{"compound": "Cu(111) (clean surface)", "system": "ordered monolayer of the phosphonic acid C11H26NO3P (R-PO(OH)2 → RPO3H* + ½ H2, R = 11-aminoundecyl), 5.21 molecules per square nanometre, with 2 in the computational cell", "method": "r2SCAN+rVV10 on rev-vdW-DF2 geometries", "remark": "not checked against measurements", "energy of reaction per attached molecule starting from the unfunctionalised substrate and the gas (negative if downhill) [eV]": -2.59, "substrate work function before coating [eV]": 4.95}
{"compound": "hydroxylated α-Al2O3(0001), with 15.3 bridging OH per nm²", "system": "ordered monolayer of the aminosilane C14H16F17NSi (O-H* + R-SiMe2(NMe2) → O-SiMe2R* + HNMe2, R = 1H,1H,2H,2H-perfluorodecyl), 2.04 molecules per nm², 2 per cell", "method": "optB88-vdW on rev-vdW-DF2 geometries", "remark": "not checked against measurements", "energy of reaction per attached molecule starting from the unfunctionalised substrate and the gas (negative if downhill) [eV]": -1.51}
{"compound": "Mo(110) (clean surface)", "system": "ordered monolayer of the phosphonic acid C18H39O3P (R-PO(OH)2 → RPO3H* + ½ H2, R = octadecyl), 4.09 molecules per square nanometre, with 2 in the computational cell", "method": "rev-vdW-DF2", "remark": "not checked against measurements", "energy of reaction per attached molecule starting from the unfunctionalised substrate and the gas (negative if downhill) [eV]": -4.18, "monolayer formation energy per unit area from the uncoated surface and the gas (negative if favourable) [eV/nm²]": -17.1, "substrate work function before coating [eV]": 4.83}
{"compound": "W(110) (clean surface)", "system": "ordered monolayer of the sulfonic acid C8H18O3S (R-SO3H → RSO3* + ½ H2, R = octyl), 3.54 molecules per square nanometre, with 1 in the computational cell", "method": "BEEF-vdW on rev-vdW-DF2 geometries", "remark": "not checked against measurements", "energy of reaction per attached molecule starting from the unfunctionalised substrate and the gas (negative if downhill) [eV]": -2.56, "substrate work function before coating [eV]": 5.06}
{"compound": "Ru(0001) (clean surface)", "system": "ordered monolayer of the sulfonic acid C18H38O3S (R-SO3H → RSO3* + ½ H2, R = octadecyl), 3.97 molecules per square nanometre, with 1 in the computational cell", "method": "optB88-vdW on rev-vdW-DF2 geometries", "remark": "not checked against measurements", "energy of reaction per attached molecule starting from the unfunctionalised substrate and the gas (negative if downhill) [eV]": -3.94}
{"compound": "bare monoclinic HfO2(-111) substrate", "system": "ordered monolayer of the amine C8H19N (R-NH2 → RNH2*, R = octyl), 2.29 molecules per square nanometre, with 1 in the computational cell", "method": "rev-vdW-DF2", "remark": "not checked against measurements", "energy of reaction per attached molecule starting from the unfunctionalised substrate and the gas (negative if downhill) [eV]": -1.97, "monolayer formation energy per unit area from the uncoated surface and the gas (negative if favourable) [eV/nm²]": -4.5}
{"compound": "clean (101) facet of anatase-phase TiO2", "system": "ordered monolayer of the carboxylic acid C3H6O2 (R-COOH → RCOO* + H*, R = ethyl, H* on a surface anion), 2.58 molecules per square nanometre, with 1 in the computational cell", "method": "optB88-vdW on rev-vdW-DF2 geometries", "remark": "not checked against measurements", "energy of reaction per attached molecule starting from the unfunctionalised substrate and the gas (negative if downhill) [eV]": -1.58}